Computed values

3C-SiC (space group F4̄3m, cubic), substitutional manganese impurity at the silicon site / DD-RSH-CAM / r_min(Mn–C), charge state q = +1: 2.01 angstrom / off-centre displacement of the Mn atom at charge +1: 0.01 angstrom / r_min(Mn–C), charge state q = 0: 2.02 angstrom / off-centre displacement of the Mn atom at charge 0: 0.02 angstrom / r_min(Mn–C), charge state q = -1: 2.05 angstrom / off-centre displacement of the Mn atom at charge -1: 0.00 angstrom